DFT results

| formula | system | method | remark | result |
|---|---|---|---|---|
| amorphous HfO2 with 6.7 OH per nm² | reaction [C4H4N]* + HfCp(NMe2)3 → NMe2* + [C4H4N]Hf(C5H5)(NMe2)2 (HfCp(NMe2)3 = (cyclopentadienyl)tris(dimethylamido)hafnium) at a full inhibitor layer of pyrrole (bound by pyrrole + OH* → C4H4N* + H2O; 3.3 per nm²), 1.19 nm² cell | optB88-vdW//r²SCAN+rVV10 | not checked against measurements; one patch of a glass that a learned potential made | reaction energy (from the separated reactants to the adsorbed products) -1.28 eV; reaction energy (from the separated reactants to the separated products) 0.10 eV |
| the reaction CH3NHCH* → CH3NHC* + H* on Ru(10-11) | - | r²SCAN+rVV10//rev-vdW-DF2 | not checked against measurements | reaction energy (each species adsorbed separately) -0.74 eV |
| clean Mo(110) surface | reaction MoCp2H2 → MoH(C5H5)2* + H* (MoCp2H2 = bis(cyclopentadienyl)dihydridomolybdenum) at a full inhibitor layer of (dimethylamino)trimethylsilane (bound by SiMe3(NMe2) → SiC5H14N* + ½ H2; 2.0 per nm²), A = 1.54 nm² per cell | rev-vdW-DF2//r²SCAN+rVV10 | not checked against measurements; the inhibitors move aside, over an unknown barrier | reaction energy (from the separated reactants to the adsorbed products) -1.44 eV |
| otherwise uncovered germanium (001) surface with 2×1 periodicity | reaction SiH2* → SiH* + H* (decomposition of an adsorbed fragment; the group's H moves to a surface Ge atom that is two bonds from its site) bridging the two atoms of one dimer (Ge and Sn), A = 2.56 nm² per surface cell | r²SCAN+rVV10 | not checked against measurements; the surface rearranged as it relaxed | reaction energy 0.44 eV |
| surface step SiN(ads) → N(ads) + Si(ads) on TaSi2(10-12) with Si termination | - | r²SCAN+rVV10//rev-vdW-DF2 | not checked against measurements; the surface itself rearranges | reaction energy (each species adsorbed separately) 0.23 eV |
| a-InGaZnO4 with a surface OH coverage of 6.9 per nm² | reaction O-H* + Hf(NMe2)4 → O-Hf(NMe2)3* + HNMe2 (Hf(NMe2)4 = tetrakis(dimethylamido)hafnium) at a full inhibitor layer of aniline (bound by aniline + OH* → C6H6N* + H2O; 4.3 per nm²), A = 1.16 nm² per cell | rev-vdW-DF2//r²SCAN+rVV10 | not checked against measurements; may be too low, as electrons probably enter the slab's coarsely sampled conduction band; one patch of a glass that a learned potential made; the slab has a lower form | reaction energy (from the separated reactants to the adsorbed products) 2.05 eV; reaction energy (from the separated reactants to the separated products) 1.37 eV |
| tungsten (110) surface with an ordered (2×1) oxygen adlayer in three-fold hollows at half-monolayer coverage | reaction SiMe3(NMe2) → C5H14NSi* + H* (by C-H scission, on the surface's metal atoms; SiMe3(NMe2) = (dimethylamino)trimethylsilane), A = 1.13 nm² per cell | optB88-vdW//r²SCAN+rVV10 | not checked against measurements | reaction energy (from the separated reactants to the adsorbed products, with the surface annealed) -0.63 eV |
| (2×1) Si(100) with H on every dimer atom, one each | etch step (*Si)SiCl3 + HCl(g) → *SiH + SiCl4(g) (HCl breaking the last Si-Si back bond; once the site has reacted with 2 HCl), surface area of 1.18 nm² per cell | ωB97M-V//r²SCAN+rVV10 | not checked against measurements; other bonds change too | reaction energy (from the separated reactants to the separated products) -0.85 eV; reaction energy (from the separated reactants to the adsorbed products, before desorption) 0.48 eV |
| a-SiO2 with a surface OH coverage of 4.1 per nm² | reaction O-H* + Hf(MeCp)2Me(OMe) → O-Hf(MeCp)2Me* + MeOH (Hf(MeCp)2Me(OMe) = methoxo(methyl)bis(methylcyclopentadienyl)hafnium) at a full inhibitor layer of acetic acid (bound by AcOH + OH* → C2H3O2* + H2O; 3.4 per nm²), A = 1.45 nm² per cell | rev-vdW-DF2//r²SCAN+rVV10 | not checked against measurements; a spectator ligand has slipped on or left its metal; one patch of a glass that a learned potential made; the slab has a lower form | reaction energy (from the separated reactants to the adsorbed products) 1.34 eV; reaction energy (from the separated reactants to the separated products) 1.45 eV |
| surface reaction CCHCHCHC_ads → CCHCCHC_ads + H_ads on single-crystal Co(0001) | - | rev-vdW-DF2 | not checked against measurements | reaction energy (each species adsorbed separately) 0.49 eV |
| Si2H6* dissociation to SiH3SiH2* and H* on the Ni/Si-terminated NiSi(111) surface with 2.6 preadsorbed Si atoms per nm² | in-plane cell area 1.16 nm² | rev-vdW-DF2 | not checked against measurements | reaction energy (each species adsorbed separately) -0.78 eV |
| β-Si3N4(0001) surface with OH and NH densities of 6.0 and 6.0 nm⁻², respectively | reaction Ru(tmm)(CO)3 → Ru(tmm)(CO)2* + CO (Ru(tmm)(CO)3 = tricarbonyl(trimethylenemethane)ruthenium), A = 1.50 nm² per cell | HSE06-D3(BJ)//r²SCAN+rVV10 | not checked against measurements; the slab has a lower form | reaction energy (from the separated reactants to the adsorbed products) 0.56 eV; reaction energy (from the separated reactants to the separated products) 0.79 eV; desorption energy of the gaseous product 0.23 eV |